DFT results

compound & space group & functional & calculated band gap [eV] \\
\hline
Ni5Cu2Al7 & Cmmm & r²SCAN & 0.0 \\